DFT results

I(ads) on tetragonal WSi₂(112) with Si termination and 4.8 Cl(ads) per nm² already present, in-plane cell area 1.24 nm² / rev-vdW-DF2 (remark: the surface itself rearranges; the layer rearranges into a higher form than its reference, and a lower one may exist) / minimum adsorbate–surface I–Si distance 2.49 Å